First-principles data

[PBEsol] R-Nb₂O₅(100) surface [C2/m, No. 12], 6.4 Å thin film: ionization potential = 5.8 eV [expt.: Nb2O5 (phase not stated): ionisation energy = 7.79 eV]
[PBEsol] Cd₂SSe(112̄0) surface [P3m1, No. 156], 6.3 Å thin film: ionization potential = 5.9 eV
[rev-vdW-DF2] GeSiO₄(010) surface [Pmn2₁, No. 31], 8.7 Å thin film: ionization potential = 8.6 eV
[PBEsol+D3(BJ)] CuI [P4/nmm, No. 129], atomically thin sheet, 2-layer: ionization potential = 4.7 eV [expt.: CuI (F-43m): ionisation energy = 5.2 eV]